First-principles data

aluminum(100)/barium magnesium fluoride (010) / r2SCAN+rVV10 (remark: this method failed a lab check: work of separation) / work of separation: 0.329 J/m²
Fm-3m Au(110) on R3m CsGeI3(11-20), fit 2 / r2SCAN+rVV10 / shortest distance across: 2.49 Å / interface dipole: -0.351 eV
CaPt/zirconia / r2SCAN meta-GGA (remark: a learned potential made the glass) / work function of the parted electrode: 2.66 eV / unrelaxed work of separation: 2.25 J/m²
orthorhombic C5KNiY2 in Pmn21, no. 31 / r2SCAN meta-GGA / mass that the first step takes up as Mg: 53.1 %
AlNTi2 MAX phase / r2SCAN meta-GGA / magnetic moment: 0.00 μB per atom
indium(001)/Cd2GeAs4(001) / r2SCAN+rVV10 (remark: this method failed a lab check: work of separation) / work of separation: 0.670 J/m²
rhombohedral InO6SbZn2 in R3, no. 146, partner: Ag(001) / r2SCAN meta-GGA / work of adhesion to Ag(001) by r2SCAN: 1.00 J/m² / wetting ratio with Ag(001) by r2SCAN: 0.50
Fm-3m CaTe(100) on I4/mcm SrS2(100), fit 2 / r2SCAN+rVV10 with HSE06 band edges / valence offset (film less substrate): 0.0176 eV / conduction offset (film less substrate): -0.334 eV
titanium(10-10)/magnesium antimonate (101) / r2SCAN+rVV10 (remark: this method failed a lab check: work of separation) / work of separation: 5.29 J/m²
hafnium diboride/gallium phosphide (110) metal-semiconductor junction / r2SCAN with HSE06 band edges (remark: this method failed a lab check: a barrier's change between two contacts on one III–V crystal; this method failed a lab check: a barrier's change between two nitrides or other such compounds on Si or Ge) / electron barrier: 0.910 eV / hole barrier: 1.32 eV
interface of gallium nitride with aluminum nitride, strained to Al0.625Ga0.375N (10−10) / HSE06+SOC / electron barrier from the first layer into the second: 1.21 eV / calculated first layer's gap: 3.40 eV / calculated second layer's gap: 5.53 eV; vs measured: the interface of GaN with AlN: conduction band offset = 2 eV (AlN's edge is the higher, ECR MBE film, in situ XPS)
calcium metaborate (101)/barium sulfide (100) interface / r2SCAN+rVV10 with HSE06 band edges / valence offset (film less substrate): -2.67 eV / conduction offset (film less substrate): 1.49 eV
potassium bromide (100)/sodium telluride (111) / r2SCAN+rVV10 / work of separation: 0.294 J/m² / shortest distance across: 2.89 Å / interface dipole: -0.173 eV
magnesium chloride (0001)/tin selenide (100) [Pnma] interface, fit 2 / r2SCAN+rVV10 with HSE06 band edges / valence offset (film less substrate): -4.35 eV / conduction offset (film less substrate): 1.67 eV
interface of β-Al0.25In0.25Ga1.5O3 with β-Al1.5In0.25Ga0.25O3, strained to β-Al0.5Ga1.5O3 (010) / a dielectric-dependent hybrid+SOC / electron barrier from the first layer into the second: 1.00 eV / calculated first layer's gap: 5.06 eV / calculated second layer's gap: 6.30 eV
iridium oxide (110)/hexagonal lanthanum(0001) / r2SCAN+rVV10 / work of separation: 5.38 J/m² / shortest distance across: 2.29 Å / contact potential: 2.78 eV
double-layer PtSe2 / r2SCAN+rVV10 (remark: this method failed a lab check: work of separation) / work of separation: 0.337 J/m²
Fm-3m Pt(100) on I4/mcm TiSb2(101), fit 3 / r2SCAN+rVV10 / work of separation: 3.79 J/m² / shortest distance across: 2.49 Å / contact potential: 1.51 eV
P42/mnm IrO2(110) on I4/mmm CaO2(001) / r2SCAN+rVV10 with HSE06 band edges (remark: this method failed a lab check: a barrier's change between two metals on one substrate) / electron barrier: 4.16 eV / hole barrier: 0.948 eV
lithium sulfide (110)/BST50(110) [perovskite (100)] interface, fit 2 / r2SCAN+rVV10 with HSE06 band edges / valence offset (film less substrate): 1.57 eV / conduction offset (film less substrate): 2.59 eV
lithium fluoride (100)/Ba2PdF6(100) / r2SCAN+rVV10 / work of separation: 0.402 J/m² / shortest distance across: 1.87 Å / interface dipole: 0.0759 eV
monolayer W0.75Mo0.25S2 stacked on monolayer PtSSe / r2SCAN+rVV10 with HSE06 band edges / electron barrier from the lower sheet into the upper: 0.0166 eV
barium fluoride (110)/yttrium fluoride (010) / r2SCAN+rVV10 / work of separation: 0.531 J/m² / shortest distance across: 2.23 Å / interface dipole: -2.58 eV
Fm-3m TiN(100) on P41212 SiO2(001) / r2SCAN+rVV10 with HSE06 band edges (remark: this method failed a lab check: a barrier's change between two metals on one substrate) / electron barrier: 3.23 eV / hole barrier: 4.32 eV
MnFeB2 in I41md / r2SCAN meta-GGA / shear modulus: 183 GPa / Young's modulus: 439 GPa
MgO2H2(0001)/CaZn2As2(0001) / r2SCAN+rVV10 / work of separation: 0.365 J/m² / shortest distance across: 2.46 Å / interface dipole: -1.05 eV
Au3Ba on amorphous SiO2 / r2SCAN with HSE06 band edges (remark: a learned potential made the glass; doubtful) / hole barrier: 6.21 eV
magnesium germanium arsenide (100)/thorium oxyselenide (001) interface / r2SCAN+rVV10 with HSE06 band edges / valence offset (film less substrate): 1.16 eV / conduction offset (film less substrate): 1.37 eV
gold(111)/cubic zinc sulfide (110), fit 2 / r2SCAN+rVV10 / shortest distance across: 2.46 Å / interface dipole: 0.105 eV
tetragonal Au2La4O9 in P-421c, no. 114, partner: Ag(111) / r2SCAN+rVV10 / work of adhesion to Ag(111) by r2SCAN+rVV10: 0.91 J/m² / wetting ratio with Ag(111) by r2SCAN+rVV10: 0.39
potassium fluoride (100)/gadolinium titanate (100) interface / r2SCAN+rVV10 with HSE06 band edges (remark: 4f levels left out) / valence offset (film less substrate): -2.69 eV / conduction offset (film less substrate): 1.22 eV
magnesium oxide (100) contacted by Ta4N5(001) / r2SCAN+rVV10 with HSE06 band edges (remark: this method failed a lab check: a barrier's change between two metals on one substrate) / electron barrier: 1.71 eV / hole barrier: 4.99 eV